DFT-PBEsol gives Fe in Im-3m, cubic ([110] tensile deformation with full transverse and shear relaxation) (remark: past the first instability in PBEsol) a volume change at 15% tensile strain of 9.2 %, a volume change at 17.5% tensile strain of 11.1 %, a volume change at 20% tensile strain of 13.2 %, a volume change at 22.5% tensile strain of 15.0 %, a volume change at 25% tensile strain of 16.8 % and a volume change at 27.5% tensile strain of 18.9 %. DFT-r2SCAN gives the Y-H pair (Y_Hf–H_i) in zircon-type HfSiO4 (charge 0, atom: O with 1 H at 0.99 Å, 1 Si at 1.69 Å, 1 Y at 2.35 Å and 1 Hf at 2.42 Å, 1.0 Å from the defect) a ground-state partial charge on oxygen from Bader analysis of -1.49 e and a Δq_Bader(O) relative to the pristine bulk of -0.01 e. DFT-HSE06 gives Sn substituting for As in ZB GaAs (charge 0, spin 1/2, about C1 symmetry, nucleus: Ga with 3 As at 2.45 to 2.46 Å and 1 Sn at 2.54 Å, 2.54 Å from the atom with the most spin) (remark: probably depends on the cell's size; sensitive to the k-mesh; rough, as it's sensitive to the k-mesh; the isotropic part lacks core polarization) a ⁶⁹Ga A-tensor eigenvalue of least magnitude of -42.5 MHz, a middle principal value of A(⁶⁹Ga) by magnitude of -43.0 MHz and a principal value of A(⁶⁹Ga) with the greatest magnitude of -45.3 MHz. DFT-r2SCAN gives the Ge-Mn pair (Ge_Ga–Mn_Ga) in alpha-GaN (spin magnetic moments of 3 and 4 μB in charge states +2 and +1, respectively) (remark: the pair isn't bound at some charges; such energies were too low in their lab check) an Eem for electron capture at q = +2 (vertical, if radiative) of 1.35 eV and a Franck-Condon photoionization energy for hole release from charge +2 of 1.02 eV. HSE06 on r²SCAN geometries predicts that O_i at the 90° C-core Shockley partial in the basal plane of SiC in P6_3mc, hexagonal (4H polytype, Burgers vector 1/3⟨1-100⟩, line along ⟨11-20⟩, glide plane (0001), core structure: glide set, with the single-period reconstruction, one defect per 12.3 Å of line) (remark: not checked against measurements) has an equilibrium charge state q at the dislocation core for EF = E_VBM + Eg/2 of 1 e, a most stable charge state in the bulk with the Fermi level at mid-gap of 0.00 e, a +2/+1 charge-state transition energy at the dislocation core, referenced to the bulk valence band edge of 1.55 eV, a +1/0 charge-state transition energy at the dislocation core, referenced to the bulk valence band edge of 2.10 eV and a bulk defect level (0/-2) above Ev of 2.50 eV. DFT-r2SCAN predicts that N substituting for S in 2H-WS2 in P6_3/mmc, hexagonal (2H polytype, at the measured lattice, charge 0, C3v symmetry, local vibrational mode: the highest of 3) has a harmonic wavenumber shift Δν for ¹⁵N-for-¹⁴N substitution at the defect's nitrogen atom of -18.8 cm⁻¹. RPBE + harmonic transition-state theory on rescaled r²SCAN geometries and vibrations predicts that P_i migration in Ta2N in P-31m, trigonal (P replacing N at rest, the N atom expelled, fastest in-plane direction of (001), under 1 bar of P2 gas, ideal dilute solution, no compound phase) (remark: not checked against measurements; the lowest interstitial has a host atom off its site, which may take a high barrier to reach; in the undisturbed crystal it would dissolve less, bind to vacancies more strongly and perhaps move faster; one saddle of the network is mostly a move of host atoms, with an assumed prefactor; reaching this path from the most stable site may cost more) has a common logarithm of the permeability coefficient in atoms per metre per second at 100 °C of -39.7, a common logarithm of the permeability coefficient in atoms per metre per second at 400 °C of -14.4 and a common logarithm of the permeability coefficient in atoms per metre per second at 800 °C of -2.6. r²SCAN+rVV10 gives the reaction Ga-O + NH3 → Ga-NH2 + H-O of one molecule with one Ga-O bond in amorphous Ga2O3 (at one 1.79 Å bond picked for a low transition state and for a low product, with the attacked Ga bonded to 4 O, and the leaving O to 2 Ga at an angle of 103° to the bond) (remark: a learned potential made the glass; the attacked bond doesn't fully break) a calculated transition-state band gap at Γ of 2.23 eV and a calculated zone-centre energy gap of the cell at the product geometry of 2.37 eV. DFT-HSE06 predicts that Cd on Al's site in α-Al2O3 in R-3c (charge 0, spin 1/2, about C1 symmetry, nucleus: O with 3 Al at 1.81 to 1.93 Å and 1 Cd at 2.06 Å, 2.99 Å from the atom with the most spin) has a Fermi contact hyperfine coupling a_iso of ¹⁷O of -3.84 MHz, an anisotropic ¹⁷O hyperfine coupling constant b (A∥ = a + 2b) of -9.58 MHz, an electric quadrupole interaction constant eQV_zz/h of O-17 of 2.12 MHz, a quadrupole asymmetry parameter of 0.42, an integrated spin magnetization in the atom's Voronoi volume of 0.051 electrons and a PAW-sphere s spin population of the atom of 0.001 electrons. r²SCAN+rVV10 predicts that the band of the bend of OH bonded to Al and In (the lower in wavenumber of 2 such; 2 modes per cell) at the reacting site after the step O-H* + AlMe3 → O-AlMe2* + CH4 on a-InGaZnO4 surface at a coverage of 6.9 OH/nm² (simulation cell of 1.2 nm²) (remark: such values missed their lab check in r2SCAN+rVV10; one small patch, and a learned potential made the glass; the product may have lower forms; less sure, as it couples to atoms that were held) has an intensity-weighted centroid of the harmonic frequencies of 400 cm⁻¹ and a harmonic wavenumber after deuteration (H → D) of 359 cm⁻¹. DFT-HSE06 predicts that H substituting for Se in ordered Mg0.5Zn0.5Se in P-4m2, tetragonal (atomically ordered alloy, each species in equilibrium with its pure elemental phase) (remark: not checked against measurements) has a formation energy for EF in the middle of the band gap of 2.71 eV, a thermodynamically stable charge state at EF = E_VBM + Eg/2 of 1 e, an E_form at the VBM (q = +1) of 1.23 eV and an E_form at the VBM (q = -1) of 6.26 eV. DFT-r2SCAN gives a freestanding 0.76 nm (10-10) film of Ti in P6_3/mmc, hexagonal (6 atomic layers, both surfaces Ti-terminated and cleaved 0.85 Å above the next layer, T = 300 K, transport along [0001]) (remark: not checked against measurements; a lower magnetic state may have been missed; the relaxation wasn't fully converged; magnetic here, unlike the bulk, perhaps spuriously; functionals differ widely on its moments) a width-normalized ballistic conductance of 4.79 G₀/nm, a G_ballistic/A of 0.486 ×10¹⁵ S/m², a ratio of ballistic conductance per cross-sectional area to that of the bulk of 0.709, a conductivity relative to bulk at the same constant relaxation time of 0.496 and a majority-spin ballistic conductance fraction G_maj/(G_maj + G_min) of 51 %. rev-vdW-DF2//r²SCAN+rVV10 predicts that the reaction Si-H* + MgCp2 → Si-Mg(C5H5)* + CpH (ligand exchange on a hydrogen-ended surface) on Si0.5Ge0.5(100)(2×1)-H with all dimer atoms singly H-terminated (surface supercell of 1.22 nm²) (remark: not checked against measurements; one random arrangement of the alloy) has an energy barrier measured from the adsorbed state of 1.15 eV, a transition state energy with respect to the isolated reactants of 0.71 eV, a reverse barrier height with respect to the products in their adsorbed state of 0.52 eV and an overall reaction barrier, maximum energy rise from any state to a subsequent state, including product desorption of 1.15 eV. r²SCAN+rVV10 gives a single adatom of Ru on Cu(111) with one quarter of its top-layer sites taken by Ti (remark: not checked against measurements; the added element's arrangement is assumed) an Ea for hopping along the fast-diffusion direction of 0.669 eV and a surface exchange barrier of 0.499 eV. DFT-HSE06 predicts that the Zr-vacancy pair (Zr_Si–V_O) in low quartz (SiO2) (lowest-energy structure taken separately for each charge) (remark: the supercell may bias an open shell's anisotropy; not checked against measurements) has an ε(0/-1) − E_VBM at ΔV/V = -1.5% (hydrostatic) of 6.743 eV, an ε(0/-1) − E_VBM at ΔV/V = +1.5% (hydrostatic) of 6.731 eV, an ε(0/-1) − E_VBM at -2% biaxial (001) strain of 6.749 eV, an ε(0/-1) − E_VBM at +2% biaxial (001) strain of 6.675 eV, a (0/-1) charge transition level above the VBM at -1% strain under uniaxial stress along [100], most favorable defect orientation of 6.755 eV and a (0/-1) charge transition level above the VBM at +1% strain under uniaxial stress along [100], most favorable defect orientation of 6.729 eV. G0W0@ωB97X-D3(BJ)//ωB97X-D3(BJ) gives gaseous GaMe2(hfac) (name: (hexafluoroacetylacetonato)dimethylgallium) (remark: not checked against measurements) an ionisation energy of occupied level 26, counted from the highest, degenerate levels grouped of 26.0 eV, an ionisation energy of occupied level 27, counted from the highest, degenerate levels grouped of 26.2 eV, an ionisation energy of occupied level 28, counted from the highest, degenerate levels grouped of 33.2 eV and an ionisation energy of occupied level 29, counted from the highest, degenerate levels grouped of 38.5 eV. LAK on r²SCAN geometries predicts that GaAlAs2:Cd (P-4m2, [Cd] = 3.4×10²⁰ cm⁻³, 3.12% of Al sites) (ordered alloy, periodic dopants in charge state q = 0, undoped lattice parameters from r2SCAN, w/o SOC) (remark: the same calculation in HSE06 missed its lab check) has an optical effective mass along c of the undoped host in the rigid-band approximation at the same hole concentration of 0.482 mₑ and an optical mass m*_opt normal to c (undoped host, rigid bands, same hole concentration) of 0.484 mₑ. DFT-r2SCAN gives an added N atom (bonded to 2 Ta at 1.87 to 2.00 Å and 1 Hf at 2.12 Å; 1.6 Å into the amorphous HfO2 from the electrode's outer plane) at interstitial N (1.6 Å into the amorphous HfO2 from the electrode's outer plane) in a stack of amorphous HfO2 between TaN(001) electrodes with 4.8 more O per nm² (remark: one small model of the interface; the stack has a lower, rebuilt form; includes a wider rearrangement of the stack) a ground-state atoms-in-molecules (AIM) charge on N of -1.47 e and an electron gain on the core-hole atom in bands within about 1 eV of the Fermi level of 0.00. r²SCAN ΔSCF predicts that a metal with a share of the trapped electrons at an O vacancy holding one H (charge -1; with two electrons trapped on metals) in a-InGaZnO (In:Ga:Zn = 1:3:6) (remark: not checked against measurements; a learned potential made the glass; some sites may ionize in a larger cell; some sites aren't minima in HSE06; some sites include a lasting rearrangement of the glass; most sites are probably less stable than at charge +1) has a dispersion (1 s.d.) of gallium 2p core-level shifts among the 23 such sites occupied by gallium of 0.23 eV. RPBE//rev-vdW-DF2 predicts that Ru(CH2CHCHCH2)(CO)3* → Ru(CO)3* + CH2CHCHCH2* on NH-precovered Ru(0001) (7.5 NH/nm²) (A = 1.59 nm²) (remark: the layer has a lower arrangement that the search missed; no saddle, and the path may rise further) has an E_max of the proposed path vs. gas-phase reactant of 0.63 eV. rev-vdW-DF2 predicts that GaMe3 adsorbed on bare WC(0001), ending in W (molecular adsorption, coverage 1.14 nm⁻²) (remark: the same calculation in r2SCAN+rVV10 missed its lab check; at best metastable, as a reacted form is lower in r2SCAN+rVV10) has an adsorption energy E_ads (negative = exothermic) of -1.92 eV. DFT-PBEsol predicts that wurtzite ZnS (stress-free, lowest unconstrained path found for polarization reversal in 48 formula units) (remark: not checked against measurements) has an activation barrier for ferroelectric switching of 80.9 meV per formula unit. optB88-vdW//rev-vdW-DF2 predicts that the reaction Si3H8* → SiH3SiHSiH3* + H* on Si-terminated IrSi(011) (axes b < a < c) precovered with 8.9 Cl per nm² (1.57 nm² cell) (remark: not checked against measurements; the layer rearranges into a higher form than its reference, and a lower one may exist) has a reaction energy with each species adsorbed separately of -0.41 eV. DFT-r2SCAN predicts that Sr-substituted m-phase Hf0.5Zr0.5O2 (P21/c) with a Sr cation fraction of 6.25% and a compensating O-vacancy fraction of 3.12% (epitaxially strained to the (111) plane of the polar phase at +2% biaxial strain, in its own lowest-energy orientation, single Hf15Zr15Sr2O62 SQS) (remark: not checked against measurements) has an energy above the polar Pca2_1 film of -1.0 meV per formula unit. DFT-HSE06 gives substitutional In on an Si site near the amorphous SiO2/amorphous InGaZnO4 interface (0.3 Å from interface 2 in a-SiO2, coordinated by 4 O) (remark: one site in one model; involves a charge at which the stack's own anions bond to each other; this method missed its lab check) an effective correlation energy U for defect charge q = 0 of 0.39 eV. RPBE on r²SCAN+rVV10 geometries predicts that a short-circuited capacitor of tetragonal P4mm KNbO3(001) with VN(001) electrodes (16 cation planes thick, ending in NbO2 below and KO above, rock-salt VN strained to fit the film, started as one domain, polarized toward the top interface, polarity named as it started) (remark: the same calculation in HSE06 missed its lab check; the film split into two opposed domains, so its polarization and field are only means; carriers spilled into the film in r2SCAN+rVV10, so barriers and fields reflect a pinned band edge, not the interface; rough, as the potential in the film isn't linear) has an electron Schottky barrier height with polarization pointing away from the interface of -0.35 eV, a Φn (P pointing toward the interface) of -0.70 eV, a p-type SBH (polarization away from the interface) of 1.93 eV and a hole Schottky barrier height with polarization pointing toward the interface of 2.28 eV. r²SCAN+rVV10//rev-vdW-DF2 gives NH2NH on the (110) surface of molybdenum precovered with 1.1 C6H6 species per nm² (A = 1.75 nm²) (remark: the same calculation in rev-vdW-DF2 missed its lab check on clean surfaces; the clean surface's cell may differ in width) a ΔE_ads relative to the clean surface (positive = weaker adsorption) of 0.11 eV. r²SCAN ΔSCF on r²SCAN+rVV10 geometries predicts that a surface Ti atom (bonded to 5 O, and to O of the adsorbate; 1.3 Å below the adsorbate-free surface's top heavy atom) beside the adsorbed product of the step O-TiI3* + H2O → O-TiI2(OH)* + HI (earlier: TiI4 binds at O-H and loses I as HI) on hydroxylated (001) surface of anatase TiO2 with 4.7 terminal OH groups per nm² (θ = 0.78 nm⁻²) (remark: its lab check passed, but had no case like this; the real surface's full reconstruction is left out; its calibration, in a metal, may not carry over; the product may have lower forms; less sure, as electrons probably drifted into a level that the hole pulls down; less sure for a transition metal in a compound) has a Ti 2p3/2 binding energy (referenced to the vacuum level of the adsorbate-free surface, calibrated to one measured line) of 463.30 eV. HISS gives an ordinary Ge-O bond near the interface of HfO2 with Ge(001) (0.0 Å into the Ge from interface 1, the upper (001) face of Ge against HfO2, total charge 0, reaction: Ge-O + H2 → Ge-H + H-O) (remark: one path at one site in one model; the bonds that change differ from those named; an end point may not be fully relaxed; not checked against measurements) an energy of the transition state with respect to the neutral site plus free H2 of 2.01 eV. rev-vdW-DF2 gives CHOH adsorbed on Ir(211) precovered with 1.6 (Cp) per nm² (1.82 nm² cell) (remark: this method missed its lab check on clean surfaces) a formation energy relative to CH4(g), H2O(g) and H2(g) of 0.44 eV. DFT-r2SCAN gives polar orthorhombic (Pca21) ZrO2 with Zn on 3.12% of the cation sites and compensating vacancies on 1.56% of the O sites ((001) film, -2% biaxial strain, Zr31ZnO63 SQS cell, homogeneous polarization switching via the tetragonal phase) (remark: the same calculation in r2SCAN+rVV10 missed its lab check; real films switch at far lower fields) an intrinsic coercive field from the maximum slope of the switching path, forward of 8.9 MV/cm and a theoretical intrinsic coercivity from the steepest slope of the polarization-reversal path, backward of 7.0 MV/cm. HSE06 on r²SCAN geometries gives a Zn atom (with a share of the trapped electrons; neighbours O at 1.97, 2.11 and 2.30 Å; nearest metal Ga at 2.44 Å; 2.33 Å from the defect) at interstitial H (charge -1; as a hydroxyl; nearest metals Zn at 2.2 Å, Zn at 2.3 Å, Ga at 2.4 Å, Ga at 2.5 Å and Zn at 2.6 Å) in gallium zinc oxide (amorphous, 1 Ga per 1 Zn) (remark: such values missed their lab check; a learned potential made the glass; metals trap two of the electrons; includes a lasting rearrangement of the glass) a ⁶⁷Zn C_Q of -30.0 MHz and a η (EFG) of 0.48.